First-principles data

## amorphous Ga-Zn-O with Ga:Zn = 1:5, Zn atom (neighbours O at 1.82, 1.87 and 2.02 Å; nearest metal Ga at 2.86 Å; 2.08 Å from the defect) at an O vacancy with one H 2.4 Å away (charge 0; as H on metal; the missing O was bonded to 1 Ga and 3 Zn; the metals nearest to the vacant site are Ga at 1.7 Å, Zn at 2.1 Å, Zn at 2.1 Å, Zn at 2.5 Å and Ga at 3.2 Å)
r2SCAN meta-GGA results
remark: not checked against measurements; a learned potential made the glass; the isotropic part lacks core polarization; this form is never the stable one in HSE06
isotropic ⁶⁷Zn hyperfine coupling constant: -9.1 MHz
zinc-67 principal hyperfine parameter A of smallest magnitude: -3.2 MHz
principal value of A(⁶⁷Zn) with the second-largest magnitude: -10.0 MHz
⁶⁷Zn HFC tensor principal value of greatest magnitude: -14.0 MHz

## missing oxygen atom in amorphous In-Ga-Zn oxide with In, Ga and Zn in the atomic ratio 10:1:1, mean over 3 sites with 3 In + 1 Zn around the O site, Fermi level at the conduction band minimum, against ½O2
HSE06 hybrid DFT results
remark: a learned potential made the glass; not checked against measurements
charged-state formation energy (q = +2): 1.32 eV

## ordered Ga0.125Al0.875N [No. 8], Re substitutional on Al, an ordered alloy, on the 4b site with 4 N neighbours at a mean 1.89 Å
DD-RSH-CAM results
zero-phonon transition energy for electron capture by the q = +2 defect: 3.16 eV
d_FC (electron capture, initial charge state +2): 0.72 eV
average phonon energy for electron capture in charge state +2: 88 meV
Huang–Rhys factor (lower bound) for electron capture in the +2 charge state: 8.2
classical barrier for electron capture by multiphonon emission at a center of charge +2: 2.07 eV
photoluminescence peak energy for radiative recombination of a conduction-band electron with the defect in charge state +2: 2.44 eV

## the reaction CH3OH* → CH3* + OH* on Ru(0001) precovered with 1.3 hfac per nm², 1.59 nm² cell, hfac: hexafluoroacetylacetonate
rev-vdW-DF2 results
remark: the barrier may be too high, as the path starts above the reactants' lowest state
transition-state C–O bond length for the bond being broken: 2.15 Å
imaginary frequency of the transition state (magnitude, rigid slab): 455 cm^-1
Q_ads^TS (Bader, net): -0.17 e
ZPE(TS) − ZPE(reactant state): -0.17 eV

## freestanding Ga2O3 membrane with (-201) faces and 6 cation layers, taken from the β polymorph (C2/m), indexed on a 12.2 × 3.0 × 5.8 Å cell, 2×1 cell, with 1 × (O replaced by 2 Cl) on each face per 45 Å² cell
r²SCAN+rVV10 results
remark: not checked against measurements; the k-mesh can miss a band edge
two-surface average ionization energy (IE): 8.54 eV
mean electron affinity of the two faces: 5.61 eV
calculated band gap (counting any surface states): 2.9 eV

## BiSbTe3 [P2/m], Sn on Te's site, an ordered alloy, on the 2n site with 1 Sb + 2 Bi neighbours at a mean 3.04 Å
HSE06 hybrid DFT results
remark: a further charge may be stable; this method missed its lab check
lower limit of the stable charge states: -2 e

## rutile TiO2 [P42/mnm], Os on Ti's site, charge -1, spin 1/2, about C2h symmetry, nucleus: Os with 6 O at 2.00 to 2.06 Å, part of the defect and with the most spin
HSE06 hybrid DFT results
remark: transition-metal guests' couplings missed their lab check; much of the isotropic part may be the PAW potential's error; the PAW potential made test molecules' isotropic parts too large; the orbital term is left out, and may be large; the isotropic part lacks core polarization; in a test radical the isotropic part was over 25% off the all-electron value
smallest-magnitude principal value of the ¹⁸⁹Os hyperfine tensor: -251 MHz
principal Os-189 HFCC of intermediate magnitude: -254 MHz
largest-magnitude principal value of the ¹⁸⁹Os hyperfine tensor: -486 MHz

## fifth transition state in the aqueous cleavage of the Si-O bond of SiF3-OGa(OH)2(H2O) (a cluster model of a silicate of Ga) by HF, 3 further explicit waters, etchant at 1 mol/L, associative path; at this point: Si-O breaks
B3LYP-D4/C-PCM results
Si–O_LG distance (LG: leaving group): 2.846 Å
abs(ν_imag): 69 cm^-1

## single Sb adatom on clean GaAs(110)
transition-state theory on rev-vdW-DF2 with r²SCAN+rVV10's prefactor results
remark: the same calculation in r2SCAN+rVV10 missed its lab check on barriers
per-path rate constant for hopping in the direction with the second-lowest barrier at 25 °C: 1.2e-08 s⁻¹
per-path rate constant for hopping in the direction with the second-lowest barrier at 100 °C: 0.00016 s⁻¹
per-path rate constant for hopping in the direction with the second-lowest barrier at 250 °C: 7.6 s⁻¹
per-path rate constant for hopping in the direction with the second-lowest barrier at 400 °C: 3000 s⁻¹

## wurtzite aluminum nitride, Li–Zn defect pair (Li_Al–Zn_Al), charge -1, spin 1, about Cs symmetry, nucleus: N with 3 Al at 1.85 to 1.86 Å and 1 Zn at 2.04 Å, 5.19 Å from the atom with the most spin
r²SCAN on HSE06 geometries results
remark: in a test radical the isotropic part was over 25% off the all-electron value
isotropic part of the nitrogen-14 hyperfine tensor: 5.06 MHz
¹⁴N anisotropic hyperfine constant b (A∥ = a + 2b): 2.71 MHz

## periclase (magnesium oxide), Ga–Sc defect pair (Ga_Mg–Sc_Mg), charge +1, spin 1/2, about C2v symmetry
r²SCAN on HSE06 geometries results
remark: this charge is never the stable one
total gallium spin population: 0.41 electrons
total magnesium spin population: 0.08 electrons
total oxygen spin population: 0.52 electrons
total scandium spin population: 0.00 electrons

## clean NiSi(010) (Pnma setting, b the shortest axis), O atom (bonded to C and Al, and to Si of the surface) of intact adsorbed AlMe2(OiPr), coverage 0.44 per nm²
r²SCAN ΔSCF on r²SCAN+rVV10 geometries results
remark: not checked against measurements; the thin slab distorts; the surface is metastable, as it has a lower form; at best metastable, as a reacted form is lower
core-level O 1s binding-energy shift (relative to O bonded to C and Al in gaseous AlMe2(OiPr), after adding the adsorbate-free surface's work function): 0.51 eV
initial-state part of the O 1s shift (relative to O bonded to C and Al in gaseous AlMe2(OiPr), after adding the adsorbate-free surface's work function): 2.90 eV
final-state (screening) part of the O 1s shift (relative to O bonded to C and Al in gaseous AlMe2(OiPr), after adding the adsorbate-free surface's work function): -2.39 eV

## Ag impurity at the fcc Cu Σ9 (114)[1-10] symmetric tilt GB, substituting for Cu, 3.69 solute atoms per nm²
r²SCAN + Landauer transport results
remark: this method missed its lab check on pure metals' clean boundaries; a lower structure may exist; may not be converged
segregation-induced change in GB specific resistance: 0.016 fΩ m²
ASR (area-specific resistance): 0.134 fΩ m²
mean reflection coefficient for electrons: 13.1 %
Landauer G/A: 0.9840 ×10¹⁵ S/m²

## the aqueous cleavage of the Si-N bond of Si(OH)3-NH2 (a cluster model of silicon nitride) by HF, 2 further explicit waters, etchant at 1 mol/L, associative path
LC-ωPBE-D3(BJ)/SMD//B3LYP-D4 results
remark: this method missed its lab check
free energy of the pre-reaction complex with respect to the isolated reactants at 25 °C: 2.0 kJ/mol
ΔG‡(TS1) vs. separated reactants (Si–F formation, 25 °C): 21.2 kJ/mol
Gibbs free energy of the intermediate (adduct) relative to the separated reactants at 25 °C: -43.0 kJ/mol
ΔG of TS2 vs. separated reactants (Si–N cleavage, 25 °C): -16.2 kJ/mol
ΔG of the product complex vs. separated reactants (25 °C): -47.7 kJ/mol

## alpha-Al2O3 [R-3c], interstitial Al, net spin 0 μB at charge -1 and 1 μB at charge -2, in a metastable form at charge -1
HISS results
remark: a lower electronic state was found; from an extrapolated curve; such barriers missed their lab check, and real ones can be far lower
Marcus electron-capture barrier, q = -1: 0.14 eV

## gaseous SbF4, name: antimony tetrafluoride
binary-encounter-Bethe (BEB) theory on G0W0 levels//ωB97X-D3(BJ) results
remark: this method missed its lab check
maximum total electron ionization cross section σ_max: 8.05 Å²

## In2O3 in the amorphous phase, O atom (neighbours In at 2.10 Å (which has 5 O), In at 2.26 Å (6 O), In at 2.27 Å (6 O), In at 2.35 Å (6 O)), defect-free, quenched sample 7, 1 eV broadening, energy scale calibrated to ZnO's measured peak
r²SCAN with half a core hole results
remark: such values missed their lab check; a learned potential made the glass
leading-edge position of the O K-edge XAS at σ_abs = 0.25 Mb: 531.22 eV
center of mass of the O K-edge XAS spectrum between 528 and 548 eV: 538.10 eV
photon energy of the 1st of 4 absorption maxima at the oxygen K edge: 533.2 eV
O K-edge NEXAFS peak energy (2nd peak out of 4): 535.7 eV
photon energy at the 3rd of 4 O K-edge absorption maxima: 538.5 eV
energy of the 4th of 4 peaks in the oxygen K-edge X-ray absorption spectrum: 546.1 eV

## H-covered Si(001)-2×1, strained by −3.0% in its plane, reaction H* + H* → H2(g) (recombinative desorption; both atoms leave one Si atom) with both atoms from the first of two neighbouring top atoms that aren't dimerised (SiH-H and SiH-H), 2.22 nm² cell
RPBE//r²SCAN+rVV10 results
remark: r2SCAN+rVV10 missed its lab check on barriers
reaction barrier, largest energy increase from a minimum to a saddle: 1.87 eV
E_a,rev (largest minimum-to-saddle rise): 0.64 eV

## Mo (bcc) grain boundary (Σ3, twist, (110) plane) with Mn solute, substituting for Mo 1.2 Å from the boundary plane, one solute atom per 0.84 nm²
r2SCAN meta-GGA results
remark: this method missed its lab check
impurity segregation energy with respect to the substitutional position in bulk Mo (negative = attractive): -0.06 eV

## (-111)-oriented monoclinic ZrO2 with a bare surface, band of the rock of CH3 bonded to N (the highest in wavenumber of 3 such; one mode per cell) at the reacting site after the step SiMe3(NMe2) → SiMe3* + NMe2*, 1.3 nm² cell
rev-vdW-DF2 results
remark: not checked against measurements; the product may have lower forms
infrared band strength per cell for out-of-plane polarisation: 4.6 km/mol

## fluorinated monoclinic HfO2(001) surface with 7.6 bridging F atoms per nm², F atom (in ClF2; bonded to Cl; F-Cl 1.71 Å) of reacted ClF3 (split into ClF2 (on O) and F (on Hf)), coverage 0.95 per nm²
r²SCAN ΔSCF on r²SCAN+rVV10 geometries results
remark: its lab check passed, but had no case like this; one of several forms of this termination; the surface is metastable, as it has a lower form; other products may be lower
F 1s core-level binding energy (CLBE, from the surface's pre-adsorption vacuum level, aligned to one measured peak): 690.40 eV

## amorphous Ga-Zn-O with Ga:Zn = 1:1, O atom (bonded to 4 Zn at 1.94 to 1.99 Å), defect-free, quenched sample 7
r²SCAN with semicore states results
remark: such values missed their lab check; a learned potential made the glass
¹⁷O quadrupolar coupling constant C_Q: 0.66 MHz

## rutile GeO2 (P42/mnm) with Sb on 4.17% of the Ge sites (1.5×10²¹ cm⁻³), periodic array of neutral dopants, at the undoped r2SCAN lattice, no spin-orbit coupling
LAK on r²SCAN geometries results
remark: not checked against measurements
calculated bandgap of the undoped material: 2.870 eV

## YF3(010) with one added YF3 unit, reaction Y* + F* + SiCl4(g) → YCl* + SiFCl3(g) at the added Y atom (originally bonded to 6 F), 1.66 nm² cell
HSE06-D3(BJ)//r²SCAN+rVV10 results
remark: not checked against measurements
reaction energy of ligand uptake: -0.47 eV